HISS run on H interstitial defect in a low-density amorphous InGaZnO4 network (5.24 g cm⁻³) (remark: a learned potential made the glass; not checked against measurements; some of its traps are shallow in r2SCAN, and may ionise in a larger cell) finished: std. dev. over samples of the +1/-1 transition energy level, most stable site for each charge = 0.20 eV